{"compound": "MgBe10C4N2", "space_group": "R-3m", "method": "HSE06 hybrid DFT", "calculated least direct gap [eV]": 4.55}
{"compound": "Mg2NiO4", "space_group": "P4122, no. 91", "method": "HSE06 hybrid DFT", "calculated least direct gap [eV]": 3.27}
{"compound": "MgBe12C5N2", "space_group": "I-4m2, no. 119", "method": "r2SCAN+rVV10", "calculated least direct gap [eV]": 1.90}
{"compound": "YMnFeO4", "space_group": "P21/c, no. 14", "method": "HSE06 hybrid DFT", "calculated least direct gap [eV]": 2.21, "density [g/cm³]": 4.90, "energy above competing phases [meV/atom]": 6}
{"compound": "K3Co2TaN4", "space_group": "P-1, no. 2", "method": "HSE06 hybrid DFT", "calculated least direct gap [eV]": 1.98}
{"compound": "Cs4SnTe3Se", "space_group": "Pnma, no. 62", "method": "HSE06 hybrid DFT", "calculated least direct gap [eV]": 2.22, "calculated band gap with spin-orbit coupling [eV]": 2.09}
{"compound": "Ni(HCO3)2", "space_group": "P21/c", "method": "r2SCAN+U", "calculated least direct gap [eV]": 4.18}
{"compound": "Be2GeSiAs4", "space_group": "C2", "method": "HSE06 hybrid DFT", "calculated least direct gap [eV]": 1.68}
{"compound": "Pb2InTe2Br", "space_group": "P21/m", "method": "HSE06 hybrid DFT", "calculated least direct gap [eV]": 1.29}
{"compound": "CaAl2Se4", "space_group": "P-3m1, no. 164", "method": "HSE06 hybrid DFT", "calculated least direct gap [eV]": 1.71, "calculated band gap with spin-orbit coupling [eV]": 1.56}
{"compound": "MgInAl2AsSe4", "space_group": "P1", "method": "HSE06 hybrid DFT", "calculated least direct gap [eV]": 2.74, "calculated band gap with spin-orbit coupling [eV]": 2.63}
{"compound": "LiInS2", "space_group": "Pna21", "method": "HSE06 hybrid DFT", "calculated least direct gap [eV]": 3.36, "experiment": "band gap = 3.57 eV (orthorhombic, direct)"}